Tin at the selenium position in hexagonal cadmium selenide (1-in-18 replacement) was studied in DFT-HSE06, where its calculated widest gap near the Fermi level equals 0.346 eV, its net spin moment of the cell equals 2.003 μB and its largest spin moment on one atom equals 0.531 μB. Experiment gives undoped CdSe (wurtzite, P63mc) a band gap of 1.75 eV (298 K).

Within DFT-r2SCAN, platinum at the rhodium position (next to 12 Rh) in RuRh (P$\bar{3}$m1, No. 164) (6.25% Pt-doped) is found to have a lattice constant a of 2.708 Å, a lattice constant c of 17.29 Å, a mean distance from the doped site to its 12 nearest neighbours of 2.716 Å and a change in volume per atom of 0.339 %.

Within HISS, TiCoNi$_{4}$Al$_{4}$ (010) (Cm, No. 8) (6.1 Å thick layer) (remark: doubtful: it includes the strain energy of another functional's geometry) is found to have a surface energy of 1.95 J/m2.

The (11-20) surface of ScCo2ZnGe2 (P-3m1) (7.9 Å film) was studied in DFT-r2SCAN, where its mean distance to the nearest neighbour equals 2.420 Å, its distance between the film's outermost nuclei equals 6.343 Å and its shortest distance between two atoms equals 2.307 Å.

A sheet of Co2TeO3Cl2 was studied in LDA+U, where its largest spin moment on one atom equals 2.625 μB.

Within HSE06+D3(BJ), a two-dimensional crystal of Hf$_{4}$Se$_{5}$Te$_{3}$ (Pm, No. 6) (N = 2 layers) is found to have a calculated smallest direct gap of 0.593 eV.

Ta$_{2}$NiSi$_{2}$ (100) (C2/m, No. 12) (8.3 Å thick layer) was studied in r²SCAN+rVV10, where its density of states within about 0.2 eV of the Fermi level equals 0.661 states/eV per atom.

A neutral Ta vacancy (14-fold site) in Ta3Cu2 (I4/mmm) (25-atom cell, Cu-rich) was studied in DFT-PBEsol, where its formation energy equals 3.09 eV.

Within DFT-PBEsol, NaLiMnBr4 (I-4) is found to have a bulk modulus of 7 GPa.

Within MS-PBEl, MgZnTe$_{2}$ (I$\bar{4}$2d, No. 122) (remark: doubtful: it includes the strain energy of another functional's geometry) is found to have a formation energy of -0.68 eV/atom.

BaSr$_{3}$SnS$_{5}$ (Cm, No. 8) was studied in DFT (LDA), where its hole mass (harmonic mean over directions) equals 0.363 m_e.

Within r²SCAN+rVV10, a neutral cobalt monovacancy in CoCNO$_{2}$H$_{5}$Cl$_{2}$ (C2/c, No. 15) (simulation box of 48 atoms) is found to have a mean outward shift of the defect site's first shell of neighbours of 0.153 Å and a largest shift of a host atom of 0.447 Å.

MnFe$_{2}$Ni$_{3}$ (101) (P4/mmm, No. 123) (9.5 Å thick layer) was studied in DFT (LDA) (remark: doubtful: it includes the strain energy of another functional's geometry), where its surface energy equals 3.43 J/m2.

GaAl$_{4}$N$_{5}$ (100) (I$\bar{4}$, No. 82) (10.4 Å thick layer) was studied in rSCAN, where its electron affinity equals 4.93 eV.

Within DFT-r2SCAN, NiCu$_{6}$Zn (P4/mmm, No. 123) is found to have a volume of 11.5 Å³/atom.

Tin at the gallium position in chalcopyrite copper gallium telluride (+2% equibiaxial strain parallel to (001), Sn doping level 12.5%) was studied in DFT-PBEsol, where its calculated gap between filled and empty levels equals 0.000 eV.

Within DFT (LDA), Ba$_{2}$CaNbO$_{6}$ (010) (C2/m, No. 12) (8.9 Å thick layer) (remark: doubtful: it includes the strain energy of another functional's geometry) is found to have a surface energy of 1.21 J/m2.

Within DFT-PBEsol, TaTiNi$_{10}$ (C2/m, No. 12) is found to have a formation energy of -0.29 eV/atom.

Within SevenNet-0 (machine-learned potential), Au$_{5}$Cu$_{4}$ (I4/mmm, No. 139) is found to have a volume of 15.4 Å³/atom.

Sc substituting for Ag in chalcopyrite AgInSe2 (I-42d) (1 in 10) was studied in DFT-PBEsol (remark: doubtful), where its substitution energy equals -1.29 eV.

Within PET-MAD-S 1.6 (machine-learned potential), MoVTe$_{4}$ (Cm, No. 8) (remark: doubtful: it includes the strain energy of another functional's geometry) is found to have a formation energy of -0.33 eV/atom.

LaScAl$_{2}$O$_{6}$ (100) (Imm2, No. 44) (7.9 Å thick layer) was studied in DFT-PBEsol, where its mean distance to the nearest neighbour equals 1.945 Å and its shortest distance between two atoms equals 1.793 Å.

Within BEEF-vdW, the (100) surface of FrCdP (P4/nmm) (9.0 Å film) is found to have an ionization energy of 3.21 eV.

A neutral Zr-on-Sn antisite in a sheet of ZrSn2Se6 (36-atom cell) was studied in DFT-HSE06, where its calculated widest gap near the Fermi level equals 0.989 eV and its calculated gap between filled and empty levels equals 0.989 eV.

Within DFT-r2SCAN, a neutral Pb-on-Sn antisite (next to 6 S) in Pb3SnS3Se (Cm) (48-atom cell, from the pure elements) (remark: doubtful: it includes the strain energy of another functional's geometry) is found to have a formation energy of -0.51 eV.

Within DFT-PBEsol, D019 Mn$_{3}$Ga (remark: not the ground state) is found to have a density of states within about 0.4 eV of the Fermi level of 1.365 states/eV per atom, a spin polarisation near the Fermi level of 47.71 % and a largest spin moment on one atom of 1.034 μB. In experiments on it, the ordered moment is 2.4 μB (D0_19, for Mn).

Ru2IrCuAl2 (P4/mmm) was studied in DFT-r2SCAN, where its lattice constant a equals 2.960 Å, its lattice constant c equals 8.993 Å, its density equals 10.79 g/cm³, its mean distance to the nearest neighbour equals 2.569 Å and its shortest distance between two atoms equals 2.563 Å.

MgMnSe2 (P-4m2) was studied in DFT-PBEsol, where its lattice constant a equals 4.167 Å, its lattice constant c equals 5.824 Å, its density equals 3.895 g/cm³, its mean distance to the nearest neighbour equals 2.528 Å and its mean distance from Se to its 4 nearest neighbours equals 2.542 Å.

The neutral oxygen self-interstitial in K$_{4}$ThO$_{4}$ (C2/m, No. 12) (27-atom simulation cell, with respect to the elemental phases) was studied in MACE-MPA-0 (machine-learned potential), where its formation energy equals -0.84 eV.

P substituting for S (site 1 of 3) in Y3CuSnS7 (P63) (1 in 14) was studied in DFT-HSE06, where its calculated widest gap near the Fermi level equals 2.014 eV, its calculated gap between filled and empty levels equals 0.000 eV, its net spin moment of the cell equals 0.999 μB and its largest spin moment on one atom equals 0.222 μB.

Within DFT-r2SCAN, Sr$_{2}$Bi$_{2}$O$_{2}$Se$_{3}$ (010) (C2/m, No. 12) (8.1 Å thick layer) is found to have a surface energy of 0.56 J/m2.

Hg2Zn4STe5 (Cm) was studied in DFT-r2SCAN, where its lattice constant a equals 18.97 Å, its lattice constant b equals 4.355 Å and its lattice constant c equals 8.705 Å.